We ran DFT-LDA on ScAlO3 (scandium aluminate) (R-3c, rhombohedral) and found that its electron band mass is 2.21 m_0.
When InGa5P5Sb (P3m1) is calculated with r2SCAN meta-GGA (remark: doubtful: so small a gap may close between the k-points), the calculated band gap is 0.10 eV.
We ran MACE-MPA-0 (machine-learned potential) on Al1 La2 Mn1 O6 (P4/mmm, tetragonal) and found that its lowest zone-centre optic mode frequency (negative when imaginary) is 49.19 1/cm.
When Fe4 Ho2 Si5 (Ibam, orthorhombic) is calculated with DFT (PBE), the cell volume per atom is 14.3 Å^3/atom.